DFT results

amorphous In2O3, H on metal at interstitial H (charge -1) by r2SCAN (remark: such values missed their lab check, which had only other elements; a learned potential made the glass; some sites include a lasting rearrangement of the glass; most sites probably have a lower form) → size of the quadrupole coupling C_Q of ²H (mean over 16 sites) 0.052 MHz, size of the quadrupole coupling C_Q of ²H (lowest of 16 sites) 0.025 MHz, size of the quadrupole coupling C_Q of ²H (highest of 16 sites) 0.084 MHz, scatter (1σ) of the size of the quadrupole coupling C_Q of ²H (over 16 sites) 0.018 MHz
a-InGaZnO (In:Ga:Zn = 1:1:4), hydroxyl's H at interstitial H (charge +1) by HSE06 on r2SCAN geometries (remark: such values missed their lab check, which had only other elements; a learned potential made the glass; some sites include a lasting rearrangement of the glass) → size of the quadrupole coupling C_Q of ²H (mean over 15 sites) 0.227 MHz, size of the quadrupole coupling C_Q of ²H (lowest of 15 sites) 0.165 MHz, size of the quadrupole coupling C_Q of ²H (highest of 15 sites) 0.298 MHz, scatter (1σ) of the size of the quadrupole coupling C_Q of ²H (over 15 sites) 0.039 MHz, size of the quadrupole coupling C_Q of ²H (mean over the 3 sites where its O is bonded to 1 Ga and 2 Zn) 0.204 MHz, size of the quadrupole coupling C_Q of ²H (mean over the 4 sites where its O is bonded to 1 In and 2 Zn) 0.227 MHz
amorphous In-Ga-Zn oxide (In:Ga:Zn = 5:1:6), H on metal at an O vacancy holding two H (charge +2) by r2SCAN (remark: such values missed their lab check, which had only other elements; a learned potential made the glass; some sites include a lasting rearrangement of the glass) → size of the quadrupole coupling C_Q of ²H (mean over 4 sites) 0.066 MHz, size of the quadrupole coupling C_Q of ²H (lowest of 4 sites) 0.052 MHz, size of the quadrupole coupling C_Q of ²H (highest of 4 sites) 0.085 MHz, scatter (1σ) of the size of the quadrupole coupling C_Q of ²H (over 4 sites) 0.015 MHz
a-InGaZnO (In:Ga:Zn = 1:3:2), H on metal at an O vacancy holding one H (charge -1; with two electrons trapped on metals) by HSE06 on r2SCAN geometries (remark: such values missed their lab check, which had only other elements; a learned potential made the glass; some sites may ionize in a larger cell; some sites aren't minima in HSE06; some sites include a lasting rearrangement of the glass; most sites are probably less stable than at charge +1) → size of the quadrupole coupling C_Q of ²H (mean over 17 sites) 0.065 MHz, size of the quadrupole coupling C_Q of ²H (lowest of 17 sites) 0.038 MHz, size of the quadrupole coupling C_Q of ²H (highest of 17 sites) 0.091 MHz, scatter (1σ) of the size of the quadrupole coupling C_Q of ²H (over 17 sites) 0.016 MHz, size of the quadrupole coupling C_Q of ²H (mean over the 5 sites where it's bonded to 1 Ga) 0.076 MHz, size of the quadrupole coupling C_Q of ²H (mean over the 3 sites where it's bonded to 1 Ga and 1 Zn) 0.059 MHz
indium zinc oxide (amorphous, 2 In per 1 Zn), H on metal at an O vacancy holding one H (charge +1) by LAK on r2SCAN geometries (remark: such values missed their lab check, which had only other elements; a learned potential made the glass; some sites include a lasting rearrangement of the glass) → size of the quadrupole coupling C_Q of ²H (mean over 6 sites) 0.063 MHz, size of the quadrupole coupling C_Q of ²H (lowest of 6 sites) 0.050 MHz, size of the quadrupole coupling C_Q of ²H (highest of 6 sites) 0.069 MHz, scatter (1σ) of the size of the quadrupole coupling C_Q of ²H (over 6 sites) 0.007 MHz
a-InGaZnO (In:Ga:Zn = 10:1:1), H on metal at an O vacancy holding two H (charge 0) by r2SCAN (remark: such values missed their lab check, which had only other elements; a learned potential made the glass) → size of the quadrupole coupling C_Q of ²H (mean over 8 sites) 0.051 MHz, size of the quadrupole coupling C_Q of ²H (lowest of 8 sites) 0.027 MHz, size of the quadrupole coupling C_Q of ²H (highest of 8 sites) 0.074 MHz, scatter (1σ) of the size of the quadrupole coupling C_Q of ²H (over 8 sites) 0.016 MHz
amorphous In-Ga oxide (In:Ga = 3:1), hydroxyl's H at interstitial H (charge -1; with two electrons trapped on metals) by LAK on r2SCAN geometries (remark: such values missed their lab check, which had only other elements; a learned potential made the glass; most sites may ionize in a larger cell; some sites aren't minima in HSE06; some sites include a lasting rearrangement of the glass; most sites are probably less stable than at charge +1) → size of the quadrupole coupling C_Q of ²H (mean over 15 sites) 0.241 MHz, size of the quadrupole coupling C_Q of ²H (lowest of 15 sites) 0.091 MHz, size of the quadrupole coupling C_Q of ²H (highest of 15 sites) 0.301 MHz, scatter (1σ) of the size of the quadrupole coupling C_Q of ²H (over 15 sites) 0.058 MHz, size of the quadrupole coupling C_Q of ²H (mean over the 6 sites where its O is bonded to 2 In) 0.265 MHz, size of the quadrupole coupling C_Q of ²H (mean over the 5 sites where its O is bonded to 3 In) 0.194 MHz
amorphous In-Ga-Zn oxide (In:Ga:Zn = 1:3:6), hydroxyl's H at interstitial H (charge +1) by HSE06 on r2SCAN geometries (remark: such values missed their lab check, which had only other elements; a learned potential made the glass; some sites aren't minima in HSE06; some sites include a lasting rearrangement of the glass) → size of the quadrupole coupling C_Q of ²H (mean over the 3 sites where its O is bonded to 3 Zn) 0.195 MHz
amorphous InGaZnO4 of low density (5.24 g/cm³), H on metal at an O vacancy holding one H (charge +1) by LAK on r2SCAN geometries (remark: such values missed their lab check, which had only other elements; a learned potential made the glass; some sites aren't minima in HSE06; some sites include a lasting rearrangement of the glass) → size of the quadrupole coupling C_Q of ²H (mean over the 7 sites where it's bonded to 1 Ga and 1 Zn) 0.084 MHz, size of the quadrupole coupling C_Q of ²H (mean over the 3 sites where it's bonded to 2 In) 0.060 MHz, size of the quadrupole coupling C_Q of ²H (mean over the 7 sites where it's bonded to 1 In and 1 Zn) 0.057 MHz
indium gallium oxide (amorphous, 1 In per 2 Ga), hydroxyl's H at interstitial H (charge -1; with two electrons trapped on metals) by LAK on r2SCAN geometries (remark: such values missed their lab check, which had only other elements; a learned potential made the glass; some sites may ionize in a larger cell; most sites include a lasting rearrangement of the glass; most sites are probably less stable than at charge +1) → size of the quadrupole coupling C_Q of ²H (mean over 8 sites) 0.258 MHz, size of the quadrupole coupling C_Q of ²H (lowest of 8 sites) 0.218 MHz, size of the quadrupole coupling C_Q of ²H (highest of 8 sites) 0.293 MHz, scatter (1σ) of the size of the quadrupole coupling C_Q of ²H (over 8 sites) 0.024 MHz
a-InGaZnO (In:Ga:Zn = 2:3:1), H on metal at an O vacancy holding two H (charge 0) by LAK on r2SCAN geometries (remark: such values missed their lab check, which had only other elements; a learned potential made the glass) → size of the quadrupole coupling C_Q of ²H (mean over 4 sites) 0.079 MHz, size of the quadrupole coupling C_Q of ²H (lowest of 4 sites) 0.064 MHz, size of the quadrupole coupling C_Q of ²H (highest of 4 sites) 0.093 MHz, scatter (1σ) of the size of the quadrupole coupling C_Q of ²H (over 4 sites) 0.013 MHz
indium zinc oxide (amorphous, 1 In per 2 Zn), hydroxyl's H at interstitial H (charge -1; with two electrons trapped on metals) by r2SCAN (remark: such values missed their lab check, which had only other elements; a learned potential made the glass; most sites may ionize in a larger cell; some sites include a lasting rearrangement of the glass; most sites are probably less stable than at charge +1) → size of the quadrupole coupling C_Q of ²H (mean over 8 sites) 0.241 MHz, size of the quadrupole coupling C_Q of ²H (lowest of 8 sites) 0.174 MHz, size of the quadrupole coupling C_Q of ²H (highest of 8 sites) 0.292 MHz, scatter (1σ) of the size of the quadrupole coupling C_Q of ²H (over 8 sites) 0.045 MHz
a-InGaZnO (In:Ga:Zn = 3:1:1), H on metal at interstitial H (charge -1) by r2SCAN (remark: such values missed their lab check, which had only other elements; a learned potential made the glass; most sites include a lasting rearrangement of the glass; most sites probably have a lower form) → size of the quadrupole coupling C_Q of ²H (mean over the 4 sites where it's bonded to 1 In and 1 Zn) 0.049 MHz
a-InGaZnO (In:Ga:Zn = 1:2:1), H on metal at an O vacancy holding two H (charge +2) by r2SCAN (remark: such values missed their lab check, which had only other elements; a learned potential made the glass; some sites include a lasting rearrangement of the glass) → size of the quadrupole coupling C_Q of ²H (mean over 4 sites) 0.056 MHz, size of the quadrupole coupling C_Q of ²H (lowest of 4 sites) 0.046 MHz, size of the quadrupole coupling C_Q of ²H (highest of 4 sites) 0.079 MHz, scatter (1σ) of the size of the quadrupole coupling C_Q of ²H (over 4 sites) 0.015 MHz
a-InGaZnO (In:Ga:Zn = 3:2:1), H on metal at an O vacancy holding one H (charge -1; with two electrons trapped on metals) by r2SCAN (remark: such values missed their lab check, which had only other elements; a learned potential made the glass; most sites may ionize in a larger cell; some sites include a lasting rearrangement of the glass; most sites are probably less stable than at charge +1) → size of the quadrupole coupling C_Q of ²H (mean over 6 sites) 0.059 MHz, size of the quadrupole coupling C_Q of ²H (lowest of 6 sites) 0.023 MHz, size of the quadrupole coupling C_Q of ²H (highest of 6 sites) 0.086 MHz, scatter (1σ) of the size of the quadrupole coupling C_Q of ²H (over 6 sites) 0.021 MHz
amorphous Ga-Zn oxide (Ga:Zn = 1:2), hydroxyl's H at interstitial H (charge -1; with two electrons trapped on metals) by LAK on r2SCAN geometries (remark: such values missed their lab check, which had only other elements; a learned potential made the glass; some sites may ionize in a larger cell; some sites include a lasting rearrangement of the glass; most sites are probably less stable than at charge +1) → size of the quadrupole coupling C_Q of ²H (mean over 8 sites) 0.226 MHz, size of the quadrupole coupling C_Q of ²H (lowest of 8 sites) 0.125 MHz, size of the quadrupole coupling C_Q of ²H (highest of 8 sites) 0.294 MHz, scatter (1σ) of the size of the quadrupole coupling C_Q of ²H (over 8 sites) 0.067 MHz
amorphous In-Ga oxide (In:Ga = 1:5), H on metal at an O vacancy holding two H (charge 0) by HSE06 on r2SCAN geometries (remark: such values missed their lab check, which had only other elements; a learned potential made the glass) → size of the quadrupole coupling C_Q of ²H (mean over 4 sites) 0.082 MHz, size of the quadrupole coupling C_Q of ²H (lowest of 4 sites) 0.065 MHz, size of the quadrupole coupling C_Q of ²H (highest of 4 sites) 0.095 MHz, scatter (1σ) of the size of the quadrupole coupling C_Q of ²H (over 4 sites) 0.013 MHz
a-InGaZnO (In:Ga:Zn = 2:1:1), H on metal at interstitial H (charge -1) by r2SCAN (remark: such values missed their lab check, which had only other elements; a learned potential made the glass; some sites include a lasting rearrangement of the glass; most sites probably have a lower form) → size of the quadrupole coupling C_Q of ²H (mean over the 5 sites where it's bonded to 1 In and 1 Ga) 0.052 MHz, size of the quadrupole coupling C_Q of ²H (mean over the 5 sites where it's bonded to 1 In and 1 Zn) 0.058 MHz
a-InGaZnO (In:Ga:Zn = 1:1:2), H on metal at an O vacancy holding one H (charge -1; with two electrons trapped on metals) by LAK on r2SCAN geometries (remark: such values missed their lab check, which had only other elements; a learned potential made the glass; most sites may ionize in a larger cell; most sites include a lasting rearrangement of the glass; most sites are probably less stable than at charge +1) → size of the quadrupole coupling C_Q of ²H (mean over 13 sites) 0.069 MHz, size of the quadrupole coupling C_Q of ²H (lowest of 13 sites) 0.047 MHz, size of the quadrupole coupling C_Q of ²H (highest of 13 sites) 0.085 MHz, scatter (1σ) of the size of the quadrupole coupling C_Q of ²H (over 13 sites) 0.012 MHz, size of the quadrupole coupling C_Q of ²H (mean over the 4 sites where it's bonded to 1 Ga and 1 Zn) 0.075 MHz, size of the quadrupole coupling C_Q of ²H (mean over the 4 sites where it's bonded to 1 In and 1 Zn) 0.067 MHz
a-InGaZnO (In:Ga:Zn = 2:1:2), H on metal at interstitial H (charge -1) by r2SCAN (remark: such values missed their lab check, which had only other elements; a learned potential made the glass; some sites aren't minima in HSE06; some sites include a lasting rearrangement of the glass; most sites probably have a lower form) → size of the quadrupole coupling C_Q of ²H (mean over the 3 sites where it's bonded to 2 Zn) 0.061 MHz